First-principles data

With RPBE, we obtain for chlorine substituting for silicon at the B20 CoSi(001)–O-terminated α-quartz SiO2(0001) coincidence interface (one solute atom per 1.54 nm², matched at 8:7 surface cells, rotated by 0°, SiO2 strained by 2.9% and 1.8%) (remark: not checked against measurements; an idealized interface, with no sites tried inside the SiO2; the partner has distorted; the host has moments that may be an artifact; the interface was relaxed in a higher electronic state; the solute relaxes over 1 Å off that site) an E_seg at the most stable segregation site, relative to a substitutional site in bulk CoSi (negative if bound) of -4.36 eV.
Calculations on TiIrGe (Pnma) (r2SCAN structure, axes b < a < c) with r²SCAN+SOC yield a ρ₀λ product along a (constant mean free path approximation) of 24.7 ×10⁻¹⁶ Ω m², a ρ₀λ product along b (constant mean free path approximation) of 20.3 ×10⁻¹⁶ Ω m², a c-axis ρ₀λ figure of merit in the constant-mean-free-path approximation of 13.5 ×10⁻¹⁶ Ω m² and a ρλ product (constant mean free path, from the direction-averaged conductivity) of 18.3 ×10⁻¹⁶ Ω m².
With transition-state theory on r²SCAN+rVV10 (no better than guessing on published processes), we obtain for the initial uptake of PH3 with no inhibitor on bare Si(100), with buckled dimers (p(2×2)) versus methylated amorphous SiO2 (a model of SiOCH), with 2.8 Si-CH3 and 1.4 OH per nm² (precursor at 10 Pa) (remark: this method missed its lab check on sticking probabilities; first steps on ideal surfaces, not a film's selectivity; one patch of a glass that a learned potential made; the slab may have a lower form; this approach missed its lab check on selectivity; uptake on bare Si may be too low) a log10 uptake rate ratio (bare Si to SiOCH) at 400 °C of 22.5.
With PBEsol ΔSCF on r²SCAN geometries, we obtain for hafnium at the gallium position (Hf_Ga) in β-Ga2O3 (charge +1, on the Ga site with 6 O at 1.94 to 2.07 Å, atom: O with 2 Ga at 1.86 to 1.99 Å and 1 Hf at 2.01 Å, 2.0 Å from the defect) (remark: such values missed their lab check) an O 1s binding energy shift with respect to the corresponding site in the pristine bulk of 0.62 eV and an O 1s binding energy minus its site-averaged value in the defect-free lattice of 0.40 eV.